Simulation summary

Crystal & Space group & Method & Result \\
\hline
trigonal PdFe2Sr3O9 & P-3m1, #164 & DFT-HSE06 & calculated band gap Eg 0.00 eV \\
rhombohedral In2Pd2Mg3 & R-3m, #166 & DFT-r2SCAN & 400–700 nm absorption cross section per volume of a sphere in water in the small-particle limit 17 μm²/μm³; 700–1350 nm absorption cross section per volume of a sphere in water in the small-particle limit 3.8 μm²/μm³ \\